PBEsol+U predicts that the beryllium silver titanium oxide BeAg2TiO4 (space group I-42m) has a m_e* of 0.44 m₀.
HSE gives the potassium barium bismuth antimonide K2Ba2BiSb (space group P-4m2) a calculated minimum direct band gap of 1.469 eV.
PET-OMat-S+D3(BJ) (machine-learned potential) gives ordered Ba0.25Sr0.75S (space group Cmmm) a wavenumber of the lowest-lying optical phonon at the Brillouin zone centre (negative if imaginary) of 75.86 cm^-1, an average lattice thermal conductivity at 300 K of 6.500 W/(m K) and an isotopically pure lattice thermal conductivity κ_pure at 300 K, averaged over x, y and z of 6.541 W/(m K).
CAM-B3LYP gives PbGaAlS4 (space group P4/nbm) a compression modulus of 40 GPa.
TASK gives CsK3Au2Bi2 intermetallic (space group Pm) (remark: doubtful) a hole effective mass m_h* harmonically averaged over directions of 2.575 m₀.
r²SCAN gives MgPtIn intermetallic (space group F-43m) a wavenumber of the lowest-lying optical phonon at the Brillouin zone centre (negative if imaginary) of 140.4 cm^-1, a λ of 0.329 and a conduction-electron mean free path at 300 K of 16.83 nm.
GGA-PBEsol predicts that the magnesium thallium nitride Mg3TlN (space group Pm-3m) has a ΔE_f of -0.41 eV per atom.
r²SCAN gives BaCdBiBr (space group R-3m) (on the lattice of BaSrBiBr) a mean distance to the closest neighbouring atom of 3.203 Å and a mean bond length between the Cd site and its 4 nearest neighbours of 3.196 Å.
DFT-LDA predicts that B2 RhAl (space group Pm-3m) (-1% biaxial strain parallel to (111)) has a DOS near E_F (about ±0.2 eV) of 0.273 states/eV per atom, an average Fermi velocity of 5.663 10⁵ m/s, an E(ε) − E(0) of 3.593 meV per atom and a mean in-plane normal stress in the tension-positive convention of -4.457 GPa.
r²SCAN gives Sr2NF (space group R-3m) (at the lattice parameters of Ba2NF) a calculated minimum direct band gap of 1.483 eV.
DFT-LDA gives CoPt8 intermetallic (space group I4/mmm) (+0.75% biaxial strain parallel to (001)) a net spin moment of 0.44 μ_B/atom.
GGA-PBEsol gives Na2PbSnCl6 (space group R3) a static relative permittivity of 19.3.